Simulation summary

When a 2D form of NbWTe2S2 is calculated with DFT-PBEsol, the mixing energy relative to isostructural NbWS4 and NbWTe4 sheets is -13.22 meV atom⁻¹.